Computed values

We ran LAK on r²SCAN geometries on a Zn atom (bonded to 5 O; 2.50 Å from the defect) at interstitial H (charge -1; as a hydroxyl; nearest metals In at 2.5 Å, In at 2.5 Å, Zn at 2.5 Å, In at 2.6 Å and In at 2.7 Å) in amorphous In-Ga-Zn oxide (In:Ga:Zn = 5:1:3) (remark: such values missed their lab check; a learned potential made the glass; it may ionize in a larger cell; metals trap two of the electrons, and in HSE06 such forms are almost never as stable as charge +1; includes a lasting rearrangement of the glass) and found that its quadrupole coupling C_Q of ⁶⁷Zn is -25.6 MHz.

We ran optB88-vdW//rev-vdW-DF2 on Ir(EtCp)(CO)2 adsorbed on Ir(111) precovered with 5.6 NH per nm² (1.61 nm² cell) (remark: the same calculation in rev-vdW-DF2 missed its lab check on clean surfaces; the layer rearranges into a higher form than its reference, and a lower one may exist; an adsorbate's ring lies on the surface, and has nearly left its metal; the layer has a lower arrangement that the search missed; the search may have missed a lower arrangement of the layer) and found that its adsorption energy (negative if bound) is -2.63 eV and its change in adsorption energy from the clean surface (positive if weaker) is 0.95 eV.

We ran harmonic transition-state theory on optB88-vdW//rev-vdW-DF2 on the reaction Ru(Me-amd)2(CO)2* → Ru(Me-amd)(CO)2* + Me-amd* on Ru(10-15) precovered with 17.7 Si per nm² (1.69 nm² cell, Me-amd: N,N'-dimethylacetamidinate) (remark: the same calculation in rev-vdW-DF2 missed its lab check on clean surfaces' barriers; the surface itself rearranges; the layer rearranges into a lower form than its reference; the layer is metastable; DFT didn't follow the whole path) and found that its log10 of the backward rate constant in s⁻¹ (300 °C, per site at unit coverages) is -13.9.

When N2H4(ads) on C6H6-precovered Mo(110) with a C6H6 areal density of 1.1 × 10^14 cm⁻² (1.75 nm² cell) is calculated with r²SCAN+rVV10//rev-vdW-DF2 (remark: the same calculation in rev-vdW-DF2 missed its lab check on clean surfaces), the adsorption energy (negative if bound) is -1.62 eV.

We ran harmonic transition-state theory on optB88-vdW//rev-vdW-DF2 on the reaction Rh(MeCp)(chd)* → Rh(MeCp)* + chd* on Rh(211) precovered with 7.9 O per nm² (1.78 nm² cell, chd: 1,3-cyclohexadiene) (remark: the same calculation in rev-vdW-DF2 missed its lab check on clean surfaces' barriers; the layer rearranges into a higher form than its reference, and a lower one may exist; an adsorbate's ring lies on the surface, and has nearly left its metal; the barrier may be too high, as the path starts above the reactants' lowest state; the surface itself rearranges; may be too fast, as any rise to the separated fragments isn't counted) and found that its log10 of the forward rate constant in s⁻¹ (200 °C) is 4.2, its log10 of the forward rate constant in s⁻¹ (300 °C) is 5.6 and its log10 of the forward rate constant in s⁻¹ (400 °C) is 6.6.

When interstitial Rh in amorphous Zn2SiO4 (Fermi level at mid-gap) is calculated with DFT-r2SCAN (remark: not checked against measurements; a learned potential made the glass), the most stable charge state is 1 e.

When the reaction In(OiPr)* + iPrOH(g) → In(OiPr)2* + H* (on O) at a top In atom (originally bonded to 5 O) on clean In2O3(111), bixbyite (D5_3) structure (1.78 nm² cell) is calculated with RPBE//r²SCAN+rVV10 (remark: not checked against measurements; a state may be metastable), the reaction energy of the ligand's uptake is 0.25 eV.

We ran DFT-r2SCAN on Hf-site Sr (SrHf) in HfZrO4 (HZO) [Pc] (polar orthorhombic phase, Hf and Zr in alternate (001) planes, charge 0) (remark: such values missed their lab check) and found that its initial-state O 1s binding-energy shift from the perfect crystal (one atom 2.9 Å from the defect's centre) is 0.34 eV, its initial-state O 1s binding-energy shift from the perfect crystal (one atom 3.4 Å from the defect's centre) is 0.13 eV, its initial-state O 1s binding-energy shift from the perfect crystal (one atom 3.5 Å from the defect's centre) is 0.17 eV, its initial-state O 1s binding-energy shift from the perfect crystal (one atom 4.1 Å from the defect's centre) is 2.74 eV and its initial-state O 1s binding-energy shift from the perfect crystal (one atom 4.7 Å from the defect's centre) is 0.46 eV.

When an In atom (bonded to 5 O; 3.47 Å from the defect) at interstitial H (charge -1; as H on metal; nearest metals In at 1.8 Å, In at 3.1 Å, In at 3.4 Å, In at 3.5 Å and In at 3.5 Å) in a-In–Ga–Zn–O with cation ratio In:Ga:Zn = 4:1:1 is calculated with LAK on r²SCAN geometries (remark: such values missed their lab check, which had only other elements; a learned potential made the glass; usually not the lowest form at this charge), the quadrupole coupling C_Q of ¹¹⁵In is 264 MHz.

We ran DFT-HSE06 on substitutional Si on the C site near the SiO2/4H-SiC(11-20) interface (6.8 Å into the 4H-SiC from interface 1, at a site bonded to 4 Si) (remark: one site in one model) and found that its net spin moment (charge state +1) is 1 μB, its length of the Si atom's shortest bond, to Si (charge state +1) is 2.161 Å, its intrinsic atomic orbital (IAO) charge of the Si atom (charge state +1) is -0.12 e and its largest Hirshfeld spin of one atom, on Si (charge state +1) is 0.23 μB.

We ran rev-vdW-DF2 on an ordered monolayer of the thiol C6H5F9S (R-SH → RS* + ½ H2, R = 1H,1H,2H,2H-perfluorohexyl) on clean TiN(100) (3.74 molecules per nm², 2 per cell) (remark: this kind of calculation missed its lab check) and found that its monolayer thickness (from the uncoated surface's top atom to the molecules', not counting H) is 9.8 Å.

We ran ωB97M-V//ωB97X-D3(BJ) on gaseous Fe(iPr-amd)2⁺ (cation of: bis(N,N'-diisopropylacetamidinato)iron) and found that its ground-state spin multiplicity is 6.

We ran ωB97M-V/C-PCM//B3LYP-D4 on neutral aqueous hydrolysis of In(OH)2(H2O)–AsH2 (a cluster mimicking InAs) at the In–As bond (6 further explicit waters, in pure water, hydrolysis) (remark: this method missed its lab check; the metal has fewer neighbors than in many solids, so may react far more easily than its film; the metal may hold too few waters; ωB97M-V's barriers on metals are below measured ones) and found that its Gibbs energy barrier at 25 °C (largest rise from the reactants or any minimum reached first) is 131.5 kJ/mol and its log10 of the Eyring rate per bond in s⁻¹ (25 °C, in pure water) is -10.2.

When an O atom (bonded to 3 In and 1 Zn; 2.68 Å from the defect) (the lower in coupling of 2 such) at an O vacancy holding two H (charge 0; as two H on metals; the missing O was bonded to 4 In; nearest metals In at 1.9 Å, In at 2.1 Å, In at 2.4 Å, In at 2.6 Å and In at 3.4 Å) in amorphous In-Zn mixed oxide with a molar In-to-Zn ratio of 2:1 is calculated with LAK on r²SCAN geometries (remark: such values missed their lab check; a learned potential made the glass; the sign means little, as η is near 1), the quadrupole coupling C_Q of ¹⁷O is -2.51 MHz.

When the reaction Ni(CH2CHCH2)2* → Ni(CH2CHCH2)* + CH2CHCH2* on Si-terminated NiSi2(111) precovered with 15.6 Ni per nm² (1.15 nm² cell) is calculated with r²SCAN+rVV10//rev-vdW-DF2 (remark: the same calculation in rev-vdW-DF2 missed its lab check on clean surfaces' barriers; an earlier saddle may be higher), the reverse activation barrier from the separately adsorbed products is 0.20 eV and the energy of the transition state relative to the gas-phase reactant is -2.71 eV.

We ran rev-vdW-DF2 on a single Zn atom adsorbed on monolayer 1T-PtSe2 (unreacted with the surface) (remark: the same calculation in r2SCAN+rVV10 missed its lab check) and found that its binding energy against the free atom (positive if bound) is 0.19 eV.